Calculated properties

the gas-phase reaction [BMe2I]2 → 2 BMe2I by ωB97M(2)//PBE0-D3(BJ) (remark: not checked against measurements) => ΔH_298K of dissociation 3.8 kJ mol⁻¹
substitutional Zn on the Sn site in freestanding 1T-SnSe2 monolayer by HSE06 (remark: such sites, shapes and spins missed their lab check) => net spin polarization N_↑ − N_↓ in the +2 charge state 0.0 Bohr magnetons, separation between the Zn atom and its closest neighbour, Se, for q = +2 2.42 angstrom, Zn Bader charge, charge state +2 0.81 e, net spin polarization N_↑ − N_↓ in the 0 charge state 0.0 Bohr magnetons, separation between the Zn atom and its closest neighbour, Se, for q = 0 2.45 angstrom, Zn Bader charge, charge state 0 0.84 e
hydroxylated α-Al2O3(0001), with 15.3 bridging OH per nm², reaction O-H* + SiH4 → O-SiH3* + H2 (first ligand exchange), 1.37 nm² cell by transition-state theory on ωB97M-V//r²SCAN+rVV10 (remark: r2SCAN+rVV10 missed its lab check on barriers) => log10 of the rate coefficient in s⁻¹ for crossing the barrier out of the adsorbed state at 300 °C -3.2, log10 of the rate coefficient in s⁻¹ for crossing the barrier out of the adsorbed state at 400 °C -1.0
NH2⁻ + Ni(NH2) fragmentation channel in DEA to gaseous Ni(NH2)2 by B2GP-PLYP-D3(BJ)//ωB97X-D3(BJ) (remark: not checked against measurements; spin-contaminated; an electronic state is unsure) => minimum energy thermochemically required for the reaction at 0 K 3.15 eV
Ni(iPr-dad)2 adsorbed on Ni/Si-terminated NiSi(111), iPr-dad: 1,4-diisopropyl-1,4-diazabutadiene by detailed balance with unit sticking on r²SCAN+rVV10//rev-vdW-DF2 (remark: the same calculation in rev-vdW-DF2 missed its lab check on binding energies) => log10 k_des (s⁻¹) at 200 °C -1.1, log10 k_des (s⁻¹) at 300 °C 2.6, log10 k_des (s⁻¹) at 400 °C 5.2
loss of H⁺ from [WO3(OH)]⁻ to give [WO4]²⁻ in aqueous solution by ωB97M-V/SMD//B3LYP-D4 with no outer waters and a literature proton hydration energy (remark: this method missed its lab check; the method's mean absolute error on like measurements is 4.1 log units) => acid dissociation exponent at 25 °C 8.4, ΔG° of reaction at 25 °C 47.7 kJ mol⁻¹
MoN (space group Pnma), vacancy-assisted Ag migration, on Mo's site, paired with a vacancy of Mo, axes b < c < a, rich limits set by the pure elements or spontaneous vacancies, ignoring other compounds by RPBE on r²SCAN geometries (remark: the same calculation in r2SCAN missed its lab check; the perfect host can distort, which makes this less sure; a structure wasn't relaxed in its final electronic state; diffusion in real samples may be far faster) => activation energy of diffusion with equilibrium vacancies, Mo-rich 2.83 eV, activation energy of diffusion with equilibrium vacancies, N-rich 2.39 eV
wurtzite AlN co-doped with Mg (12.5% of cation sites) and Hf (12.5% of cation sites), stress-free, one quasi-random Al36Mg6Hf6N48 cell by HSE06 (remark: the same calculation in r2SCAN+rVV10 missed its lab check) => basal-plane high-frequency permittivity ε∞,11, 3 ∥ c 4.49, optical dielectric constant along the c-axis 4.74
AsHF + F⁺ + 2e⁻ channel in the electron ionization of gas-phase AsHF2 by CCSD(T)//ωB97X-D3(BJ) (remark: not checked against measurements) => minimum energy thermochemically required for the reaction at 0 K 21.98 eV
gas-phase Pt(OH)2 fragmentation yielding Pt(OH) and OH by ωB97M-V//ωB97X-D3(BJ) (remark: not checked against measurements; a ground state's spin is unsure) => dissociation energy at 0 K 3.49 eV
non-crystalline In–Ga–Zn oxide with [In]:[Ga]:[Zn] = 1:3:2, Zn atom (bonded to 4 O; 3.62 Å from the defect) at an O vacancy holding one H (charge +1; as H on metal; the missing O was bonded to 1 Ga and 3 Zn; nearest metals Ga at 1.7 Å, Zn at 2.1 Å, Zn at 2.1 Å, Zn at 2.3 Å and Ga at 3.0 Å) by r2SCAN (remark: not checked against measurements; a learned potential made the glass; without the cell's charged background, about 0.2 eV higher per unit of positive charge; with the core hole its sign may differ) => initial-state Zn 1s binding energy relative to the average for zinc in the defect-free film 0.57 eV, change in the atom's initial-state Zn 1s binding energy on introducing the defect 0.03 eV
wurtzite BeO, stress-free, space group P63mc by HSE06 on r²SCAN+rVV10 geometries (remark: not checked against measurements; the wurtzite cell's phonons weren't tested) => computed energy band gap 9.60 eV
wurtzite AlN co-doped with Zn (8.33% of cation sites) and Si (8.33% of cation sites), (0001) film at -2% biaxial strain, one quasi-random Al40Zn4Si4N48 cell by LDA (remark: the same calculation in HSE06 missed its lab check) => computed energy band gap (counting any defect levels) 3.55 eV
Si(100) 2×1 with both atoms of every dimer bearing one H, etch step (*Si)2(*SiH)GeH + H(g) → (*Si)(*SiH)GeH2 + *Si• (H• breaking the Ge-Si back bond, from the Ge side; Ge in place of the reacting Si atom), 1.18 nm² cell by RPBE//r²SCAN+rVV10 (remark: not checked against measurements) => energy of the product relative to the separated reactants -0.72 eV
gas-phase ligand exchange Ru(Me-amd)2(CO)2 + SiH2Cl2 → Ru(Me-amd)Cl(CO)2 + SiH2ClN(C(CH3)(NCH3))(CH3), Me-amd: N,N'-dimethylacetamidinate by PW6B95-D3(BJ)//ωB97X-D3(BJ) (ωB97X-V for some structures) (remark: not checked against measurements) => ΔHr(T = 298 K) 35.2 kJ mol⁻¹
wurtzite GaN with Zn on 8.33% of the cation sites and Ti on 8.33% of the cation sites, (0001) film at -2% biaxial strain, one quasi-random Ga40Zn4Ti4N48 cell by r²SCAN+rVV10 => effective coordination number around Ga 4.0, mean bond length at Ga sites 1.925 angstrom, effective coordination number around Zn 4.0, mean bond length at Zn sites 1.999 angstrom, effective coordination number around Ti 4.0, mean bond length at Ti sites 1.913 angstrom
Cl atom loss from gaseous BHCl2 to form BHCl by ωB97M-V//ωB97X-D3(BJ) (remark: not checked against measurements) => dissociation energy at 0 K 5.29 eV
oxidative addition NiCl2(g) + H2O(g) → NiH(OH)Cl2(g) by ωB97X-D3(BJ) (remark: spin-contaminated; a species has a lower, rearranged form) => oxygen–hydrogen distance across the broken bond in the product 2.14 angstrom, O-H Mayer BO (cleaved bond, product) 0.14, d(Ni–O) of the new bond in the product 1.72 angstrom, product Mayer bond order for the newly created Ni–O bond 1.05, d(Ni–H) of the new bond in the product 1.40 angstrom, product Mayer bond order for the newly created Ni–H bond 0.84
ZrO2 in the tetragonal P42/nmc structure with Mg replacing 3.12% of the cations, charge-balanced by vacancies on 1.56% of the O sites, clamped to the polar phase's (001) plane at -3% biaxial strain, in its own lowest orientation, one quasi-random Zr31MgO63 cell by r²SCAN+rVV10 => Bader charge of Mg (average) 1.77 e, Bader charge of Zr (average) 2.69 e, Bader charge of O (average) -1.35 e
PbTe (space group Fm-3m), glide on (001) with slip vector 1/2[110], between atomic planes 3.27 Å apart by r2SCAN (remark: not checked against measurements) => γ_usf with in-plane atomic positions held fixed and relaxation along the plane normal 296 mJ/m², fraction of the full slip at which the generalized stacking fault energy peaks, relaxed only along the normal 0.5, theoretical shear strength from the maximum slope of the γ-surface slip path, with relaxation only perpendicular to the slip plane 3.24 GPa
monoclinic (P21/c) HfO2 with Al on 12.5% of the cation sites and compensating vacancies on 3.12% of the O sites, with the dopants clustered on neighbouring sites, stress-free, Hf28Al4O62 cell by PBEsol (remark: not checked against measurements) => min(apc, bpc, cpc) 5.071 angstrom, pseudocubic lattice parameter bpc, with apc ≤ bpc ≤ cpc 5.117 angstrom, long-axis lattice parameter of the pseudocubic cell 5.249 angstrom
amorphous ternary oxide containing indium and zinc in a mole ratio of 1 to 1, In atom (neighbours O at 2.16, 2.20, 2.22, 2.23 and 2.23 Å; H at 1.90 Å; nearest metal In at 3.19 Å; 1.9 Å from the defect) at an O vacancy holding two H (charge 0; as two H on metals; the missing O was bonded to 4 In; nearest metals In at 2.1 Å, In at 2.1 Å, In at 2.3 Å, In at 2.5 Å and In at 3.5 Å) by r2SCAN (remark: not checked against measurements; a learned potential made the glass; includes a lasting rearrangement of the glass; with the core hole its sign may differ) => initial-state In 1s binding energy relative to the average for indium in the defect-free film 0.27 eV, change in the atom's initial-state In 1s binding energy on introducing the defect 0.24 eV
reaction RuCp2* → Ru(cyclo[CCHCHCHCH])(Cp)* + H* on Ru(0001) precovered with 10.1 O per nm², 1.59 nm² cell by harmonic transition-state theory on RPBE//rev-vdW-DF2 (remark: includes a transfer of charge that depends on the cell, and is probably overstated; the barrier may be too low, as DFT didn't follow the whole path; may be too fast, as any rise to the separated fragments isn't counted) => log10 of the forward rate constant in s⁻¹ at 200 °C 0.4, log10 of the forward rate constant in s⁻¹ at 300 °C 2.4, log10 of the forward rate constant in s⁻¹ at 400 °C 3.7
4H-SiC (space group P63mc), N substitutional on C (NC), 4H polytype, hexagonal (h) C site, charge +1, no free-carrier scattering, averaged over directions by PBEsol (partly with r²SCAN force constants) + T-matrix and Boltzmann transport (remark: the same calculation in r2SCAN missed its lab check on dopants that give free carriers; the defect's scattering is probably a little low) => lattice contribution to the thermal conductivity at 300 K with 1 × 10¹⁷ defects per cm³ 425 W/m·K, lattice thermal conductivity at 300 K for a defect concentration of 1 × 10¹⁸ cm⁻³ 425 W/m·K, lattice thermal conductivity (LTC) with 1 × 10^19 defects/cm^3 at T = 300 K 424 W/m·K, lattice contribution to the thermal conductivity at 300 K with 1 × 10²⁰ defects per cm³ 411 W/m·K, lattice thermal conductivity κL (300 K, 1e21 defects/cm³) 340 W/m·K